Calculated properties

rev-vdW-DF2//r2SCAN+rVV10 run on Zr(NMe2)4 adsorbed on Si(100)-(2×1), with one Cl on each dimer atom, coverage 0.85 per nm², reacted: split into ZrC6H18N3Cl (with Cl from the surface, unbound) and C2H6N (on Si), 1 Zr-N bond opened (remark: not checked against measurements; other products may be lower) finished: reactive adsorption energy relative to the gas-phase molecule (negative = exothermic) = -0.68 eV
r2SCAN+rVV10 run on CF2(ads) on Si0.5Ge0.5(100)-(2×1)-H, with two H per dimer, one on each atom, coverage 0.82 per nm², reacted: its C on 1 Ge and 1 Si, inserted into a surface bond, and in the surface 1 Ge-Si bond opened (remark: not checked against measurements; one random arrangement of the alloy; other products may be lower) finished: reactive adsorption energy relative to the gas-phase molecule (negative = exothermic) = -2.35 eV
r2SCAN+rVV10 run on SF4 adsorbed on α-cristobalite SiO2(101) with 2.4 OSiMe3 and 2.4 OH per nm², coverage 0.61 per nm², reacted: split into CH3SF3 (with CH3 from the surface, unbound) and F (on Si), 1 S-F bond opened (remark: not checked against measurements; one of several forms of this termination; other products may be lower) finished: reactive adsorption energy relative to the gas-phase molecule (negative = exothermic) = -2.50 eV
rev-vdW-DF2 run on SiH3(NMe2) adsorbed on bare RuAl(110), coverage 1.00 per nm², reacted: split into SiC2H7N (on Al and Ru) and 2 × H (on Ru), 2 Si-H bonds opened (remark: the same calculation in r2SCAN+rVV10 missed its lab check; other products may be lower) finished: reactive adsorption energy relative to the gas-phase molecule (negative = exothermic) = -3.61 eV
ωB97M-V//r2SCAN+rVV10 run on SiMe2Cl2 adsorbed on hydroxylated monoclinic HfO2(-111), with 2.3 terminal OH and 2.3 bridging OH per nm², coverage 0.76 per nm², reacted: split into SiC2H6Cl (on Hf and O) and Cl (on Hf), 1 Si-Cl bond opened (remark: not checked against measurements; other products may be lower) finished: reactive adsorption energy relative to the gas-phase molecule (negative = exothermic) = -2.35 eV
r2SCAN+rVV10 run on Hf(NEtMe)4 adsorbed on TiN(111), with a full layer of O in the places of the next N, and H on one O in three, coverage 0.62 per nm², reacted: HfC12H35N4 (with H3 from the surface, on O) (remark: not checked against measurements; an idealized termination; other products may be lower) finished: reactive adsorption energy relative to the gas-phase molecule (negative = exothermic) = -3.04 eV
HSE06-D3//r2SCAN+rVV10 run on acetylacetone (enol) adsorbed on bare β-Ga2O3(010), coverage 0.73 per nm², reacted: split into C5H7O2 (on Ga) and H (on O), 1 O-H bond opened (remark: the surface is metastable, as it has a lower form; other products may be lower) finished: reactive adsorption energy relative to the gas-phase molecule (negative = exothermic) = -3.24 eV
RPBE run on CF/CoSi2(111), clean surface, Si-Co-Si trilayer termination, coverage 0.91 per nm², reacted: split into C (on Si) and F (on Si), 1 C-F bond opened (remark: not checked against measurements; other products may be lower) finished: reactive adsorption energy relative to the gas-phase molecule (negative = exothermic) = -5.13 eV
rev-vdW-DF2//r2SCAN+rVV10 run on H2O adsorbed at the bare (001) face of monoclinic ZrO2, coverage 0.93 per nm², reacted: split into OH (on Zr) and H (on O), 1 O-H bond opened (remark: the surface is metastable, as it has a lower form; other products may be lower) finished: reactive adsorption energy relative to the gas-phase molecule (negative = exothermic) = -2.21 eV
vdW-DF2 run on MoF6 adsorbed on bare Ti(0001), coverage 0.84 per nm², reacted: split into MoF2 (on Ti) and 4 × F (on Ti), 4 Mo-F bonds opened (remark: the same calculation in r2SCAN+rVV10 missed its lab check; other products may be lower) finished: reactive adsorption energy relative to the gas-phase molecule (negative = exothermic) = -12.52 eV
r2SCAN+rVV10 run on SiH3(NMe2) adsorbed on bare wurtzite ZnO(10-10), coverage 0.75 per nm², reacted: split into SiC2H8N (on O and Zn) and H (on Zn), 1 Si-H bond opened (remark: not checked against measurements; other products may be lower) finished: reactive adsorption energy relative to the gas-phase molecule (negative = exothermic) = -2.73 eV
rev-vdW-DF2//r2SCAN+rVV10 run on NbCl5 on clean anatase TiO2(101), coverage 0.86 per nm², reacted: split into NbCl4 (on O and Ti) and Cl (on Ti), 1 Nb-Cl bond opened (remark: not checked against measurements; other products may be lower) finished: reactive adsorption energy relative to the gas-phase molecule (negative = exothermic) = -1.99 eV
r2SCAN+rVV10 run on HfCp(NMe2)3 adsorbed on W(110), with half a layer of O in threefold hollows (2×1), coverage 0.88 per nm², reacted: split into HfC9H17N2 (on O and W) and C2H6N (on W), 1 Hf-N bond opened (remark: not checked against measurements; other products may be lower) finished: reactive adsorption energy relative to the gas-phase molecule (negative = exothermic) = -2.56 eV
ωB97M-V//r2SCAN+rVV10 run on AlEt3 adsorbed on bare amorphous InGaZnO4, coverage 0.86 per nm², reacted: split into AlC4H10 (on O) and C2H5 (on Ga), 1 Al-C bond opened (remark: not checked against measurements; one small patch, and a learned potential made the glass; counts from the monomer, though the vapour can be largely dimers; other products may be lower) finished: reactive adsorption energy relative to the gas-phase molecule (negative = exothermic) = -4.35 eV
HSE06-D3//r2SCAN+rVV10 run on SiMe2Cl2 adsorbed on bare Ge(100), with buckled dimers (p(2×2)), coverage 0.78 per nm², reacted: split into SiC2H6Cl (on Ge) and Cl (on Ge), 1 Si-Cl bond opened (remark: the same calculation in r2SCAN+rVV10 missed its lab check; other products may be lower) finished: reactive adsorption energy relative to the gas-phase molecule (negative = exothermic) = -1.82 eV
ωB97M-V//r2SCAN+rVV10 run on HOAc on a clean GaN(10-10) surface, coverage 1.01 per nm², reacted: split into C2H3O2 (on Ga) and H (on N), 1 O-H bond opened (remark: not checked against measurements; other products may be lower) finished: reactive adsorption energy relative to the gas-phase molecule (negative = exothermic) = -3.76 eV